Simulation summary

crystal  symmetry  case  theory  remark  r2SCAN dissociative adsorption energy of H2S (adjacent fragments) [eV]
UNiZn  P-62m  (11-21) facet  r2SCAN  on the NiZn side of (11−21), S next to U, H to U and Zn  -2.31
SmPd2Si  Pnma  (101) facet  r2SCAN  on (101), next to Pd and Sm  -1.87